formula & symmetry & theory & calculated Hubbard-I band gap, where it vanishes or is determined by a 4f level [eV] \\
\hline
LaGd2Al4 & Immm & PBEsol with Hubbard-I f levels & 0.0 \\